r2SCAN+rVV10 gives HoVO4 (space group I41/amd) a DOS effective mass of electrons mde of 1.18 m_0, a hole DOS mass of 5.90 m_0, a smallest splitting between the lowest and next conduction bands near the conduction band minimum of 0.61 eV, an electron effective mass in the lightest direction of 0.99 m_0, an electron effective mass in the heaviest direction of 1.36 m_0 and an energy separation between the CBM and the opposite-spin conduction band edge of 0.00 eV. DFT (r2SCAN) predicts that NbTl₃Se₄ (space group No. 217) has a DOS effective mass of electrons mde of 5.44 m_0, a hole DOS mass of 3.07 m_0, a smallest splitting between the lowest and next conduction bands near the conduction band minimum of 0.09 eV, an electron effective mass in the lightest direction of 1.75 m_0, an electron effective mass in the heaviest direction of 1.75 m_0 and an energy separation between the CBM and the opposite-spin conduction band edge of 0.00 eV. DFT (r2SCAN) predicts that MgCN₂ (space group No. 166) has a DOS effective mass of electrons mde of 2.24 m_0, a hole DOS mass of 3.24 m_0, a smallest splitting between the lowest and next conduction bands near the conduction band minimum of 3.02 eV, an electron effective mass in the lightest direction of 0.77 m_0, an electron effective mass in the heaviest direction of 1.08 m_0 and an energy separation between the CBM and the opposite-spin conduction band edge of 0.00 eV. r2SCAN+rVV10 predicts that δ-SrSiO₃ has a DOS effective mass of electrons mde of 0.48 m_0, a hole DOS mass of 6.96 m_0, a smallest splitting between the lowest and next conduction bands near the conduction band minimum of 1.22 eV, an electron effective mass in the lightest direction of 0.45 m_0, an electron effective mass in the heaviest direction of 0.52 m_0 and an energy separation between the CBM and the opposite-spin conduction band edge of 0.00 eV. DFT (r2SCAN) gives MgAg₂SiS₄ (space group No. 7) a DOS effective mass of electrons mde of 0.26 m_0, a hole DOS mass of 1.61 m_0, a smallest splitting between the lowest and next conduction bands near the conduction band minimum of 0.97 eV, an electron effective mass in the lightest direction of 0.25 m_0, an electron effective mass in the heaviest direction of 0.29 m_0 and an energy separation between the CBM and the opposite-spin conduction band edge of 0.00 eV. a calculation of effective masses (r2SCAN on HSE06's structure, without spin-orbit coupling) predicts that Al₄SrO₇ (space group No. 15) has a DOS effective mass of electrons mde of 0.44 m_0, a hole DOS mass of 6.53 m_0, an avg. mh* of 2.05 m_0, a smallest splitting between the lowest and next conduction bands near the conduction band minimum of 2.40 eV, an electron effective mass in the lightest direction of 0.42 m_0 and an electron effective mass in the heaviest direction of 0.45 m_0. DFT (r2SCAN) predicts that stannite GaZn₂CuS₄ has a DOS effective mass of electrons mde of 0.19 m_0, a hole DOS mass of 1.36 m_0, a smallest splitting between the lowest and next conduction bands near the conduction band minimum of 0.97 eV, an electron effective mass in the lightest direction of 0.20 m_0, an electron effective mass in the heaviest direction of 0.20 m_0 and an energy separation between the CBM and the opposite-spin conduction band edge of 0.00 eV. a calculation of effective masses (r2SCAN on HSE06's structure, without spin-orbit coupling) gives ordered Mg₀.₈Hg₀.₂S (space group No. 36) a DOS effective mass of electrons mde of 0.35 m_0, a hole DOS mass of 4.48 m_0, an avg. mh* of 2.64 m_0, a smallest splitting between the lowest and next conduction bands near the conduction band minimum of 0.86 eV, an electron effective mass in the lightest direction of 0.33 m_0 and an electron effective mass in the heaviest direction of 0.39 m_0.